First-principles data

With HSE06 on r²SCAN geometries, we obtain for an O atom (bonded to 5 Zn; 3.06 Å from the defect) at interstitial H (charge -1; as a hydroxyl; nearest metals Zn at 2.5 Å, Ga at 2.7 Å, Zn at 2.7 Å, In at 2.8 Å and Zn at 2.8 Å) in glassy InGaZnO4 (remark: such values missed their lab check; a learned potential made the glass; metals trap two of the electrons, and in HSE06 such forms are almost never as stable as charge +1; includes a lasting rearrangement of the glass) a ¹⁷O NMR quadrupolar coupling parameter C_Q of 1.74 MHz.
With DFT-r2SCAN, we obtain for an O atom (bonded to 3 Ga; 3.00 Å from the defect) at an O vacancy (charge +2; the missing O was bonded to 1 In and 3 Ga; nearest metals In at 2.0 Å, Ga at 2.2 Å, Ga at 2.4 Å, Ga at 2.8 Å and Ga at 3.3 Å) in amorphous In-Ga mixed oxide with a molar In-to-Ga ratio of 1:5 (remark: such values missed their lab check; a learned potential made the glass; includes a lasting rearrangement of the glass) a ¹⁷O NMR quadrupolar coupling parameter C_Q of 5.62 MHz and an asymmetry parameter η of the electric field gradient tensor of 0.59.
Calculations on an O atom (bonded to 2 In and 2 Zn; 2.59 Å from the defect) at an O vacancy holding one H (charge +1; as H on metal; the missing O was bonded to 2 In and 2 Zn; nearest metals Zn at 1.8 Å, In at 2.1 Å, In at 2.3 Å, Zn at 2.5 Å and In at 3.1 Å) in amorphous In-Ga-Zn oxide (In:Ga:Zn = 1:1:2) with LAK on r²SCAN geometries (remark: such values missed their lab check; a learned potential made the glass) yield a ¹⁷O NMR quadrupolar coupling parameter C_Q of 1.66 MHz.
Calculations on an O atom (bonded to 2 In and 2 Zn; 3.12 Å from the defect) at interstitial H (charge -1; as H on metal; nearest metals In at 1.8 Å, In at 2.3 Å, Zn at 2.4 Å, Zn at 3.0 Å and Zn at 3.1 Å) in amorphous phase of In-Ga-Zn-O with 2:1:1 cation stoichiometry with HSE06 on r²SCAN geometries (remark: such values missed their lab check; a learned potential made the glass; usually not the lowest form at this charge) yield a ¹⁷O NMR quadrupolar coupling parameter C_Q of -3.51 MHz.